DFT results

Crystal, Symmetry, Functional, Remark, Magnetization M [μB/atom]
scandium rhodium boride (ScRh3B), No. 194, r²SCAN, the magnetic order is undecided, 0.04
rubidium magnesium triiodide (RbMgI3), No. 221, r²SCAN, -, 0.00
ferrous telluride (FeTe), No. 119, r²SCAN+rVV10, -, 0.00
Si3O5(OH)2, C2, r²SCAN+rVV10, -, 0.00
barium chloride (BaCl3), No. 166, PBE, -, 0.25
MgC2O4, P21/c, HSE06, -, 0.00
sodium chromium vanadium fluoride (NaCrVF6), No. 102, PBE, -, 0.67
lutetium cobalt boride (Lu3Co11B4), No. 191, r²SCAN, the magnetic order is undecided, 0.59